r2SCAN+rVV10//rev-vdW-DF2 gives CCHNC adsorbed on Ni(111) (remark: the same calculation in rev-vdW-DF2 missed its lab check) a formation energy (gas-phase references: CH4, NH3, H2) of 5.45 eV. rev-vdW-DF2 gives CHOH adsorbed on Al/Ni-terminated NiAl(110) (remark: this method missed its lab check) a formation energy (gas-phase references: CH4, H2O, H2) of 1.91 eV. HSE06 (relaxed in HSE06) gives a-InGaZnO (In:Ga:Zn = 1:3:6) with one O atom replaced by Cl (at an O site originally bonded to Ga at 1.83 Å, Zn at 1.94 Å, Zn at 1.94 Å, Zn at 2.40 Å, Fermi level at the conduction band minimum, against ½Cl2 and ½O2) (remark: a learned potential made the glass; not checked against measurements; one site in one model) an energy of formation for charge state +1 of 2.42 eV. HISS predicts that F interstitial in amorphous In-Ga-Zn-O (In:Ga:Zn = 3:1:1) (at a site where it rests at charge -1 as a fluoride ion, with F bonded to In at 2.23 Å, In at 2.35 Å, In at 2.52 Å, Fermi level at the conduction band minimum, against ½F2) (remark: a learned potential made the glass; not checked against measurements; one site in one model) has an energy of formation for charge state -1 of -3.64 eV. HISS gives the +2 charge state of the peroxide created when holes self-trap in amorphous InGaZnO4 with its density lowered to 5.53 g/cm³ (on atoms within a few Å of an O site at the top of the valence band, originally bonded to Ga at 1.83 Å, Zn at 1.90 Å, Zn at 1.91 Å, Fermi level at the conduction band minimum, against the perfect film) (remark: a learned potential made the glass; not checked against measurements, and a related check on crystals missed; one site in one model) an energy of formation for charge state +2 of 4.97 eV. RPBE//rev-vdW-DF2 gives SiClI2(ads) on TiSi2(021) (C49 structure, Si termination, a < c < b) (remark: the same calculation in rev-vdW-DF2 missed its lab check; the surface itself rearranges; an adsorbate has partly split) a ΔE_form (ref. HCl(g), SiH4(g), HI(g), H2(g)) of -1.72 eV. RPBE//rev-vdW-DF2 gives CHOH adsorbate on Ni-terminated δ-Ni2Si(100) (lattice axes b < a < c) (remark: the same calculation in rev-vdW-DF2 missed its lab check) a formation energy (gas-phase references: CH4, H2O, H2) of 2.21 eV. optB88-vdW//rev-vdW-DF2 predicts that AlH(N(CH3)3) adsorbed on Al/Sc-terminated Al3Sc(111) (remark: the same calculation in rev-vdW-DF2 missed its lab check) has a formation energy (reference phases: Al(s), CH4(g), NH3(g), H2(g)) of 1.32 eV. optB88-vdW//rev-vdW-DF2 predicts that atomic Ti adsorbed on Si-terminated TiSi(210) (axes b < c < a) (remark: the same calculation in rev-vdW-DF2 missed its lab check) has a formation energy relative to Ti(s) of 1.12 eV. optB88-vdW//rev-vdW-DF2 predicts that CCCHCHCCHO adsorbed on Mo(111) (remark: the same calculation in rev-vdW-DF2 missed its lab check) has a formation energy (gas-phase references: CH4, H2O, H2) of 4.57 eV. r2SCAN+rVV10//rev-vdW-DF2 predicts that Si-terminated NiSi2(111) with an adsorbed Ni atom (remark: the same calculation in rev-vdW-DF2 missed its lab check) has a formation energy relative to Ni(s) of -0.28 eV. RPBE//rev-vdW-DF2 gives Ti(NH3)Cp adsorbed on N/Ti-terminated TiN(100) (remark: the same calculation in rev-vdW-DF2 missed its lab check) a formation energy (reference phases: Ti(s), CH4(g), NH3(g), H2(g)) of 6.22 eV. optB88-vdW//rev-vdW-DF2 gives CH3N(C)CH2/Ru(0001) (remark: the same calculation in rev-vdW-DF2 missed its lab check) a formation energy (gas-phase references: CH4, NH3, H2) of 2.53 eV. DD-PBE0 predicts that STHs (O-O peroxide defect, q = +2) in a-In-Ga-O (In/Ga = 2/1) (on atoms within a few Å of an O site at the top of the valence band, originally bonded to Ga at 1.94 Å, In at 2.14 Å, In at 2.14 Å, Fermi level at the conduction band minimum, against the perfect film) (remark: a learned potential made the glass; not checked against measurements, and a related check on crystals missed; one site in one model) has an energy of formation for charge state +2 of 3.15 eV. rev-vdW-DF2 gives CHC/Ir(211) (remark: this method missed its lab check) a ΔE_form (ref. CH4(g) and H2(g)) of 1.49 eV. RPBE//rev-vdW-DF2 gives Ti(CH3)2Cl2 surface species on an Al3Ti(110) slab with aluminum termination (remark: the same calculation in rev-vdW-DF2 missed its lab check) a formation energy (reference phases: Ti(s), CH4(g), HCl(g), H2(g)) of -1.69 eV.